Computed values

The reaction Ru(tmm)(CO)3 → RuC7H6O3* (in which the surface's O-H bond parts; Ru(tmm)(CO)3 = tricarbonyl(trimethylenemethane)ruthenium) at a full inhibitor layer of (dimethylamino)trimethylsilane (bound by SiMe3(NMe2) + H* → SiC3H9* + C2H7N; 2.8 per nm²), less one molecule per cell, on hydroxylated wurtzite ZnO(0001), with 5.6 bridging OH per nm² (1.44 nm² cell, gas at 10 Pa) was studied in transition-state theory on HSE06-D3(BJ)//r2SCAN+rVV10 (remark: not checked against measurements; other bonds change too; the polar slab has an unscreened field; the product can fall back, so it assumes a further step that takes 1 s; with estimated vibrations), where its log10 of the net rate per site in s⁻¹, ignoring competing reactions (150 °C) equals -1.8, its log10 of the net rate per site in s⁻¹, ignoring competing reactions (250 °C) equals -4.3 and its log10 of the net rate per site in s⁻¹, ignoring competing reactions (350 °C) equals -6.1.

The reaction MoO2Br2 → MoO2Br* + Br* at a full inhibitor layer of (dimethylamino)trimethylsilane (bound by SiMe3(NMe2) → SiC5H14N* + ½ H2; 2.0 per nm²) on bare W(110) (1.48 nm² cell, gas at 10 Pa) was studied in transition-state theory on rev-vdW-DF2//r2SCAN+rVV10 (remark: not checked against measurements; a higher saddle may lie on the way; the product can fall back, so it assumes a further step that takes 1 s; with estimated vibrations), where its log10 of the net rate per site in s⁻¹, ignoring competing reactions (250 °C) equals -2.4, its log10 of the net rate per site in s⁻¹, ignoring competing reactions (400 °C) equals -1.7 and its log10 of the net rate per site in s⁻¹, ignoring competing reactions (550 °C) equals -1.2.

The reaction [C2H6N]* + MoO2Cl2 → Cl* + [C2H6N]MoO2Cl at a full inhibitor layer of (dimethylamino)trimethylsilane (bound by SiMe3(NMe2) + F* → C2H6N* + SiC3H9F; 2.5 per nm²), less one molecule per cell, on a-HfO$_{2}$ (F coverage: 6.7 nm⁻²) (lateral cell area 1.19 nm², under 10 Pa of gas) was studied in transition-state theory on optB88-vdW//r2SCAN+rVV10 (remark: not checked against measurements; one patch of a glass that a learned potential made; other bonds change too; the slab has a lower form; with estimated vibrations), where its log10 of the net rate per site in s⁻¹, ignoring competing reactions (250 °C) equals -10.7, its log10 of the net rate per site in s⁻¹, ignoring competing reactions (400 °C) equals -8.5 and its log10 of the net rate per site in s⁻¹, ignoring competing reactions (550 °C) equals -7.1.

The reaction Si3H8 → SiH(SiH3)2* + H* on clean Si$_{0.5}$Ge$_{0.5}$(100)-p(2×2) with buckled dimers (lateral cell area 1.22 nm², under 10 Pa of gas) was studied in transition-state theory on HSE06-D3(BJ)//r2SCAN+rVV10 (remark: r2SCAN+rVV10 missed its lab check on sticking probabilities; a lower path may exist; one random arrangement of the alloy), where its log10 of the net rate per site in s⁻¹, ignoring competing reactions (150 °C) equals 4.4, its log10 of the net rate per site in s⁻¹, ignoring competing reactions (250 °C) equals 4.4, its log10 of the net rate per site in s⁻¹, ignoring competing reactions (350 °C) equals 4.1 and its log10 of the net rate per site in s⁻¹, ignoring competing reactions (450 °C) equals 3.6.

The reaction N-H* + Ru(EtCp)2 → N-Ru(EtCp)* + EtCpH (Ru(EtCp)2 = bis(ethylcyclopentadienyl)ruthenium) at a full inhibitor layer of (3-aminopropyl)triethoxysilane (bound by APTES → SiC9H22NO3* + H*; 1.7 per nm²), less one molecule per cell, on a-Si$_{3}$N$_{4}$ slab terminated by NH$_{2}$ (4.3 nm⁻²) and NH (4.3 nm⁻²) (lateral cell area 1.16 nm², under 10 Pa of gas) was studied in transition-state theory on rev-vdW-DF2//r2SCAN+rVV10 (remark: not checked against measurements; an unconfirmed saddle; its edge-sharing tetrahedra may be unusually reactive; one patch of a glass that a learned potential made; the separated products may be too high; the slab has a lower form; with estimated vibrations), where its log10 of the net rate per site in s⁻¹, ignoring competing reactions (150 °C) equals -19.7, its log10 of the net rate per site in s⁻¹, ignoring competing reactions (250 °C) equals -15.2 and its log10 of the net rate per site in s⁻¹, ignoring competing reactions (350 °C) equals -12.5.

Within transition-state theory on rev-vdW-DF2//r2SCAN+rVV10, the reaction Ru(EtCp)2 → C14H17Ru* + H* (by C-H scission; Ru(EtCp)2 = bis(ethylcyclopentadienyl)ruthenium) at a full inhibitor layer of butyltrihydroxysilane (bound by Si(nBu)(OH)3 → SiC4H11O3* + ½ H2; 5.4 per nm²), less one molecule per cell, on bare copper(111) (lateral cell area 1.48 nm², under 10 Pa of gas) (remark: not checked against measurements; a higher saddle may lie on the way; an unconfirmed saddle; assumes that the H is carried off; the inhibitors move aside, over an unknown barrier; the reference layer relaxed to a lower form; with estimated vibrations) is found to have a log10 of the net rate per site in s⁻¹, ignoring competing reactions (150 °C) of -31.0, a log10 of the net rate per site in s⁻¹, ignoring competing reactions (250 °C) of -25.2 and a log10 of the net rate per site in s⁻¹, ignoring competing reactions (350 °C) of -21.2.

The reaction O-H* + Mo(MeCp)(CO)2(NO) → O-Mo(CO)2(NO)* + MeCpH (Mo(MeCp)(CO)2(NO) = dicarbonyl(methylcyclopentadienyl)(nitrosyl)molybdenum) at a full inhibitor layer of acetic acid (bound by AcOH + OH* → C2H3O2* + H2O; 3.4 per nm²), less one molecule per cell, on amorphous SiO2 with 4.1 OH per nm² (1.45 nm² cell, gas at 10 Pa) was studied in transition-state theory on HSE06-D3(BJ)//r2SCAN+rVV10 (remark: not checked against measurements; a higher saddle may lie on the way; an unconfirmed saddle; one patch of a glass that a learned potential made; the slab has a lower form; with estimated vibrations), where its log10 of the net rate per site in s⁻¹, ignoring competing reactions (150 °C) equals -12.5, its log10 of the net rate per site in s⁻¹, ignoring competing reactions (250 °C) equals -10.4 and its log10 of the net rate per site in s⁻¹, ignoring competing reactions (350 °C) equals -8.9.

The reaction MoO2(acac)2 → MoO2(acac)* + acac* (opening one of the surface's Si-Si bonds; MoO2(acac)2 = bis(acetylacetonato)dioxomolybdenum) on H/Si(100)-(2×1) at one H per dimer atom (lateral cell area 2.36 nm², under 10 Pa of gas) was studied in transition-state theory on HSE06-D3(BJ)//r2SCAN+rVV10 (remark: r2SCAN+rVV10 missed its lab check on sticking probabilities; a higher saddle may lie on the way; an unconfirmed saddle; other bonds change too; the product can fall back, so it assumes a further step that takes 1 s; with estimated vibrations), where its log10 of the net rate per site in s⁻¹, ignoring competing reactions (150 °C) equals -11.4, its log10 of the net rate per site in s⁻¹, ignoring competing reactions (250 °C) equals -9.7, its log10 of the net rate per site in s⁻¹, ignoring competing reactions (350 °C) equals -8.7 and its log10 of the net rate per site in s⁻¹, ignoring competing reactions (450 °C) equals -9.2.

Within transition-state theory on r2SCAN+rVV10, the reaction MoO2Cl2 → MoO2Cl* + Cl* on bare rhodium(111) (lateral cell area 0.99 nm², under 10 Pa of gas) (remark: this method missed its lab check on sticking probabilities; an upper limit; no saddle was found; r2SCAN+rVV10's magnetism here may be an artefact) is found to have a log10 of the net rate per site in s⁻¹, ignoring competing reactions (150 °C) of 4.3, a log10 of the net rate per site in s⁻¹, ignoring competing reactions (250 °C) of 4.2, a log10 of the net rate per site in s⁻¹, ignoring competing reactions (350 °C) of 4.2 and a log10 of the net rate per site in s⁻¹, ignoring competing reactions (450 °C) of 4.1.

The reaction [C2H5S]* + Hf(NMe2)4 → NMe2* + [C2H5S]Hf(NMe2)3 (Hf(NMe2)4 = tetrakis(dimethylamido)hafnium) at a full inhibitor layer of diethyl disulfide (bound by Et2S2 → 2 C2H5S*; 2.5 per nm²) on bare ruthenium(0001) (lateral cell area 1.57 nm², under 10 Pa of gas) was studied in transition-state theory on optB88-vdW//r2SCAN+rVV10 (remark: not checked against measurements; from a constrained structure, not a true saddle; the separated products may be too high; with estimated vibrations), where its log10 of the net rate per site in s⁻¹, ignoring competing reactions (150 °C) equals -18.2, its log10 of the net rate per site in s⁻¹, ignoring competing reactions (250 °C) equals -15.8 and its log10 of the net rate per site in s⁻¹, ignoring competing reactions (350 °C) equals -14.3.

The reaction C2H3O2* + H2O → AcOH + OH* at a full inhibitor layer of acetic acid (bound by AcOH → C2H3O2* + H*; 3.2 per nm²) on bare C54-TiSi2(001) (1.57 nm² cell, gas at 10 Pa) was studied in transition-state theory on rev-vdW-DF2//r2SCAN+rVV10 (remark: r2SCAN+rVV10 missed its lab check on layers' densities and losses; includes a rearrangement of the surface; the loss may only thin the layer; the slab has a lower form), where its log10 of the net rate per site in s⁻¹, ignoring competing reactions (150 °C) equals -6.5, its log10 of the net rate per site in s⁻¹, ignoring competing reactions (250 °C) equals -4.3, its log10 of the net rate per site in s⁻¹, ignoring competing reactions (350 °C) equals -2.7 and its log10 of the net rate per site in s⁻¹, ignoring competing reactions (450 °C) equals -1.6.

Within transition-state theory on rev-vdW-DF2//r2SCAN+rVV10, the reaction RuEt(CO)2* + H2 → RuH(CO)2* + C2H6 on amorphous Al2O3 with 7.2 OH per nm², carrying the product of O-H* + RuCpEt(CO)2 → O-RuEt(CO)2* + CpH (1.11 nm² cell, gas at 10 Pa) (remark: not checked against measurements; a higher saddle may lie on the way; one patch of a glass that a learned potential made; the precursor's own reaction is doubtful; the slab has a lower form) is found to have a log10 of the net rate per site in s⁻¹, ignoring competing reactions (150 °C) of -5.3, a log10 of the net rate per site in s⁻¹, ignoring competing reactions (250 °C) of -3.8, a log10 of the net rate per site in s⁻¹, ignoring competing reactions (350 °C) of -2.8 and a log10 of the net rate per site in s⁻¹, ignoring competing reactions (450 °C) of -2.1.